r2SCAN meta-GGA predicts that Ag3Zn3CdSn in Pmm2 (+1.6% biaxial strain in the (100) plane) (remark: doubtful: the k-mesh, or the interpolation on it, may be too coarse) has a density of states within about 0.2 eV of the Fermi level of 0.265 states/eV per atom.
r2SCAN meta-GGA predicts that Nb4N in #221 has a density of states within about 0.2 eV of the Fermi level of 0.901 states/eV per atom.
GGA-PBEsol predicts that WC-type NbN in P-6m2 has a density of states within about 0.2 eV of the Fermi level of 0.117 states/eV per atom and an energy relative to the wurtzite structure of -451.5 meV/atom.
MS2 gives Ta2Ir in #140 a density of states within about 0.2 eV of the Fermi level of 0.863 states/eV per atom.
PW91 gives RhIrO4 in #65 a density of states within about 0.2 eV of the Fermi level of 0.540 states/eV per atom.
GGA-PBEsol predicts that Pt7Rh in #38 (on the lattice of Ru7Rh) has a density of states within about 0.2 eV of the Fermi level of 1.816 states/eV per atom.
GGA-PBEsol gives MnCoFe2 in C2/m (remark: doubtful) a density of states within about 0.2 eV of the Fermi level of 1.575 states/eV per atom, a mean Fermi velocity of 2.478 10⁵ m/s, a spin polarisation near the Fermi level of 1.52 % and a largest spin moment on one atom of 1.248 μB.
GGA-PBEsol gives LiPtInPb in #216 a density of states within about 0.2 eV of the Fermi level of 0.326 states/eV per atom and a mean Fermi velocity of 8.586 10⁵ m/s.
GGA-PBEsol gives Hf2WMo2C5 in #166 (-3% biaxial strain in the (0001) plane, other dimensions held) a density of states within about 0.2 eV of the Fermi level of 0.458 states/eV per atom, an energy relative to the unstrained cell of 48.79 meV/atom and a mean in-plane stress, positive in tension of -24.81 GPa.
RPBE gives ordered Ta0.5Nb0.5C in #187 (+1.5% biaxial strain in the (0001) plane, other dimensions held) a density of states within about 0.2 eV of the Fermi level of 0.866 states/eV per atom.
MS2 predicts that a free-standing 2D crystal of tantalum disulphide has a density of states within about 0.2 eV of the Fermi level of 0.481 states/eV per atom.
WC predicts that Sr2ZrNbO6 in #123 has a density of states within about 0.2 eV of the Fermi level of 0.223 states/eV per atom.
GGA-PBE gives Si2CGe in #160 (-0.5% biaxial strain in the (0001) plane) a density of states within about 0.2 eV of the Fermi level of 0.213 states/eV per atom and a mean in-plane stress, positive in tension of -0.563 GPa.
vdW-DF-cx gives Cu2PbSnS5 in #156 a density of states within about 0.2 eV of the Fermi level of 0.673 states/eV per atom.
GGA-PBEsol gives Ag6ZnSn in #25 a density of states within about 0.2 eV of the Fermi level of 0.326 states/eV per atom.
GGA-PBE gives AgMo3 in #123 a density of states within about 0.2 eV of the Fermi level of 0.930 states/eV per atom.
DFT-LDA predicts that VPtTe4 in P2/m (-3% biaxial strain in the (001) plane) has a density of states within about 0.2 eV of the Fermi level of 0.611 states/eV per atom, a spin polarisation near the Fermi level of 34.68 % and a largest spin moment on one atom of 1.376 μB.
GGA-PBEsol predicts that MnFeAl2Sn2 in P-4m2 (-2.4% biaxial strain in the (001) plane) has a density of states within about 0.2 eV of the Fermi level of 0.659 states/eV per atom, a spin polarisation near the Fermi level of -45.48 %, a largest spin moment on one atom of 1.990 μB, an energy relative to the unstrained cell of 14.32 meV/atom and a mean in-plane stress, positive in tension of -6.086 GPa.
GGA-PBE gives Mn6IrNiN2 in #123 (at 10 GPa) a density of states within about 0.2 eV of the Fermi level of 1.101 states/eV per atom.
GGA-PBEsol gives AuAg in #6 (+1.5% shear strain between [010] and [001]) a density of states within about 0.2 eV of the Fermi level of 0.258 states/eV per atom, an energy relative to the unstrained cell of 0.318 meV/atom and a shear stress of 0.392 GPa.
TPSS predicts that HfTaGe2 in #123 has a density of states within about 0.2 eV of the Fermi level of 0.489 states/eV per atom and a mean Fermi velocity of 5.138 10⁵ m/s.
DFT-LDA predicts that Ba2HfRuO6 in #123 (-1.6% biaxial strain in the (001) plane) (remark: not the ground state) has a density of states within about 0.2 eV of the Fermi level of 0.431 states/eV per atom and a largest spin moment on one atom of 0.014 μB.
GGA-PBE predicts that IrTi in Pm-3m has a density of states within about 0.2 eV of the Fermi level of 1.738 states/eV per atom.
GGA-PBE predicts that LiCu2Al2 in #129 (remark: doubtful) has a density of states within about 0.2 eV of the Fermi level of 0.404 states/eV per atom.
GGA-PBE gives WMoSb2Cl2 in #187 a density of states within about 0.2 eV of the Fermi level of 0.855 states/eV per atom.
GGA-PBE predicts that Ta2V3CN4 in P3m1 has a density of states within about 0.2 eV of the Fermi level of 0.374 states/eV per atom.
GGA-PBE predicts that Ag3CuNi2Sn2 in #6 (+4.5% shear strain between [100] and [010]) has a density of states within about 0.2 eV of the Fermi level of 0.436 states/eV per atom.
DFT-LDA predicts that Ti3V2CN4 in #166 has a density of states within about 0.2 eV of the Fermi level of 0.484 states/eV per atom.
TPSS gives ZnSn3S4 in #166 a density of states within about 0.2 eV of the Fermi level of 0.039 states/eV per atom.
GGA-PBEsol gives Pt3Ni3GeSi2 in #119 (+1.5% biaxial strain in the (001) plane) a density of states within about 0.2 eV of the Fermi level of 0.392 states/eV per atom, an energy relative to the unstrained cell of 4.624 meV/atom and a mean in-plane stress, positive in tension of 3.010 GPa.
RPBE gives AgZn in #123 a density of states within about 0.2 eV of the Fermi level of 0.258 states/eV per atom and a mean Fermi velocity of 14.19 10⁵ m/s.
SCAN predicts that HgBi3 in #221 has a density of states within about 0.2 eV of the Fermi level of 0.666 states/eV per atom.